Simulation summary

Compound, Space group, System, Method, Remark, Result
diamond (C), -, "complex formed by an aluminum substitutional and an aluminum substitutional, charge +1, spin 1/2, about Cs symmetry, nucleus: C with 3 C at 1.49 to 1.63 Å and 2 Al at 1.79 to 2.26 Å, 4.17 Å from the atom with the most spin", PBEsol on HSE06 geometries, -, A_iso(¹³C) 7.29 MHz; ¹³C anisotropic hyperfine parameter b (A∥ = a + 2b) 4.77 MHz; Voronoi spin population of the atom 0.037 electrons
3C-SiC, F-43m, "interstitial Si, 3C polytype, charge +2, spin 1, about C3v symmetry, nucleus: C with 4 Si at 1.87 to 1.91 Å, 4.73 Å from the atom with the most spin, mean of 3 alike", hybrid DFT (HSE06), the ground state is unsure; the cell is far too small for this state, A_iso(¹³C) 10.2 MHz; ¹³C anisotropic hyperfine parameter b (A∥ = a + 2b) 0.04 MHz; Voronoi spin population of the atom 0.006 electrons; Ns↑ − Ns↓ in the atom's PAW sphere 0.003 electrons; spin-up minus spin-down p occupation in the atom's PAW sphere -0.002 electrons